Computed values

* bare monoclinic HfO$_2$(001) substrate, ordered monolayer of the amine C10H6F17N (R-NH2 → RNH2*, R = 1H,1H,2H,2H-perfluorodecyl), packing density 2.53 molecules/nm², 2 per supercell: r2SCAN+rVV10 on rev-vdW-DF2 geometries (remark: not checked against measurements; includes a rearrangement of the surface) monolayer formation energy per molecule from the uncoated substrate and the vapor (negative values favorable) -2.71 eV
* H-capped Si(111) (every first-layer Si bearing a single H), ordered monolayer of the alkyne C10H18 (Si-H* + R-C≡CH → Si-CH=CHR*, R = octyl), packing density 5.21 molecules/nm², 2 per supercell: optB88-vdW on rev-vdW-DF2 geometries (remark: not checked against measurements) monolayer formation energy per molecule from the uncoated substrate and the vapor (negative values favorable) -2.52 eV
* surface-hydroxylated alpha-Al$_2$O$_3$(0001) with bridged OH groups at an areal density of 15.3 nm⁻², ordered monolayer of the silanetriol C11H26O4Si (O-H* + R-Si(OH)3 → O-Si(OH)2R* + H2O, R = 11-hydroxyundecyl), packing density 3.41 molecules/nm², 2 per supercell: rev-vdW-DF2 (remark: not checked against measurements; the silanes aren't cross-linked) monolayer formation energy per molecule from the uncoated substrate and the vapor (negative values favorable) -1.26 eV, area-normalized reaction energy with respect to the uncoated substrate and the vapor (negative values favorable) -4.3 eV/nm²
* bare (100)-oriented copper surface, ordered monolayer of the thiol C6H6S (R-SH → RS* + ½ H2, R = phenyl), packing density 3.94 molecules/nm², 2 per supercell: r2SCAN+rVV10 on rev-vdW-DF2 geometries (remark: not checked against measurements; without the metal adatoms that real thiolates bind) monolayer formation energy per molecule from the uncoated substrate and the vapor (negative values favorable) -2.07 eV
* bare TiN(100), ordered monolayer of the thiol C4H10S (R-SH → RS* + ½ H2, R = butyl), 4.48 molecules per nm², 2 per cell: rev-vdW-DF2 (remark: not checked against measurements) monolayer formation energy per molecule from the uncoated substrate and the vapor (negative values favorable) -1.42 eV, area-normalized reaction energy with respect to the uncoated substrate and the vapor (negative values favorable) -6.4 eV/nm², work function Φ of the uncoated substrate 3.18 eV
* bare anatase TiO2(101), ordered monolayer of the phosphonic acid C4H11O3P (R-PO(OH)2 → RPO3H* + H*, R = butyl, H* on a surface anion), 5.17 molecules per nm², 2 per cell: BEEF-vdW on rev-vdW-DF2 geometries (remark: not checked against measurements; protons moved, so the layer isn't quite the equation's product) monolayer formation energy per molecule from the uncoated substrate and the vapor (negative values favorable) -1.48 eV
* clean (111) facet of Cu$_2$O, ordered monolayer of the amine C8H19N (R-NH2 → RNH2*, R = octyl), packing density 4.84 molecules/nm², 3 per supercell: optB88-vdW on rev-vdW-DF2 geometries (remark: not checked against measurements; a non-stoichiometric surface may be more stable; not every molecule is bonded to the surface; includes a rearrangement of the surface) monolayer formation energy per molecule from the uncoated substrate and the vapor (negative values favorable) -2.20 eV
* bare Mo(110), ordered monolayer of the phosphonic acid C12H27O3P (R-PO(OH)2 → RPO3H* + ½ H2, R = dodecyl), 4.77 molecules per nm², 1 per cell: optB88-vdW on rev-vdW-DF2 geometries (remark: not checked against measurements) monolayer formation energy per molecule from the uncoated substrate and the vapor (negative values favorable) -4.31 eV
* bare (110)-oriented tungsten surface, ordered monolayer of the thiol C2H6S (R-SH → RS* + ½ H2, R = ethyl), packing density 4.04 molecules/nm², 2 per supercell: optB88-vdW on rev-vdW-DF2 geometries (remark: not checked against measurements) monolayer formation energy per molecule from the uncoated substrate and the vapor (negative values favorable) -2.47 eV
* bare monoclinic WO3(001), ordered monolayer of the thiol C6H5F9S (R-SH → RS* + H*, R = 1H,1H,2H,2H-perfluorohexyl, H* on a surface anion), 1.84 molecules per nm², 1 per cell: optB88-vdW on rev-vdW-DF2 geometries (remark: not checked against measurements; protons moved, so the layer isn't quite the equation's product) monolayer formation energy per molecule from the uncoated substrate and the vapor (negative values favorable) -1.65 eV
* bare (0001)-oriented cobalt surface, ordered monolayer of the thiol C11H24OS (R-SH → RS* + ½ H2, R = 11-hydroxyundecyl), packing density 5.44 molecules/nm², 2 per supercell: rev-vdW-DF2 (remark: not checked against measurements) monolayer formation energy per molecule from the uncoated substrate and the vapor (negative values favorable) -2.67 eV, area-normalized reaction energy with respect to the uncoated substrate and the vapor (negative values favorable) -14.5 eV/nm², work function Φ of the uncoated substrate 5.23 eV
* bare Ru(0001), ordered monolayer of the alcohol C8H18O (R-OH → RO* + ½ H2, R = octyl), 3.97 molecules per nm², 1 per cell: r2SCAN+rVV10 on rev-vdW-DF2 geometries (remark: not checked against measurements) monolayer formation energy per molecule from the uncoated substrate and the vapor (negative values favorable) -1.39 eV, work function Φ of the uncoated substrate 5.16 eV